{"compound": "FeCo2Ni2 intermetallic", "space_group": "R-3m", "system": "(10-11) slab, 8.5 Å thick", "method": "r²SCAN", "E_surf [J m-2]": 2.55}